First-principles data

* adsorbate-free m-HfO2(-111), etch step CHF3(g) → CF2 (near the surface, with no covalent bond to it) + F (on 1 Hf) + H (on 1 O) (CHF3 breaking its C-F bond), lateral cell area of 1.31 nm²: HSE06-D3(BJ)//r²SCAN+rVV10 (remark: not checked against measurements) adsorption energy before reaction (negative if bound) -0.60 eV, reaction energy from the separated reactants to the product 0.34 eV
* amorphous SiO2 with a surface OH density of 4.1 nm⁻², etch step (*O)3SiF + HBr(g) → (*O)2SiBrF + *OH (HBr breaking the Si-O back bond), fourfold-coordinated Si, initially 1.56 Å from F and 1.61/1.62/1.63 Å from its O neighbors, 1.63 Å bond dissociates, 1.45 nm² simulation cell: HSE06-D3(BJ)//r²SCAN+rVV10 with a ωB97M-V cluster correction (remark: not checked against measurements; one patch of a glass that a learned potential made; one site of one small amorphous model; the surface is metastable, as it has a lower form) reactant adsorption energy (negative if bound) -0.56 eV, reaction energy from separated reactants to product -0.83 eV
* Si(100)-(2×1) passivated with one H per dimer atom (two per dimer), etch step (*Si)2(*SiH)SiF + H2O(g) → (*Si)(*SiH)SiF(OH) + *SiH (H2O breaking the Si-Si back bond), lateral cell area of 1.18 nm²: HSE06-D3(BJ)//r²SCAN+rVV10 (remark: not checked against measurements) adsorption energy before reaction (negative if bound) -0.31 eV, reaction energy from the separated reactants to the product -0.26 eV
* Si0.5Ge0.5(100)-(2×1), with one H on each dimer atom, etch step (*Ge)GeF3 + HF(g) → *GeH + GeF4(g) (HF breaking the last Ge-Ge back bond; once the site has reacted with 2 HF), 1.22 nm² cell: ωB97M-V//r²SCAN+rVV10 (remark: not checked against measurements; one random arrangement of the alloy) adsorption energy before reaction (negative if bound) -0.40 eV, ΔE_rxn (separated reactants → separated products) 0.42 eV, reaction energy from the separated reactants to the adsorbed products, before desorption 0.08 eV, energy to desorb the gaseous product 0.35 eV
* β-Si3N4(0001) surface with 6.0 NH2/nm² and 6.0 NH/nm², reaction N-SiH2Cl* + NH2 → N-SiHCl* + NH3 (hydrogen abstraction by a radical; following N-H* + SiH2Cl2 → N-SiH2Cl* + HCl; the grafted Si is bonded to one NH of the surface), periodic cell with a 1.50 nm² cross section: r²SCAN+rVV10 (remark: not checked against measurements; no other adsorption site was searched) reactant adsorption energy (negative if bound) -0.23 eV
* H/Si(001)-(2×1) with one subsurface C atom under the active site, reaction SiH4(g) + H* → SiH3* + H2(g) (exchange with a surface group; the molecule's Si atom gives one of its own H atoms to the leaving group, and takes the surface's) at a surface Si atom, 2.36 nm² slab cell: HSE06-D3(BJ)//r²SCAN+rVV10 (remark: not checked against measurements) adsorption energy before reaction (negative if bound) -0.30 eV, ΔE_rxn from the separated reactants to the separated products -0.23 eV, reaction energy from separated reactants to adsorbed products, before desorption -0.30 eV, desorption energy of the volatile product 0.06 eV
* amorphous AlF3 model, ligand transfer F* + AlCl(CH3)2 → Cl* + AlF(CH3)2, which hands Cl to a top Al atom (originally bonded to 5 F), lateral cell area of 1.39 nm²: rev-vdW-DF2//r²SCAN+rVV10 (remark: not checked against measurements; one site of one small amorphous model) adsorption energy before reaction (negative if bound) -1.84 eV, ΔE_rxn (separated reactants → separated products) 0.08 eV, reaction energy from the separated reactants to the adsorbed products, before desorption -1.01 eV, energy to desorb the gaseous product 1.10 eV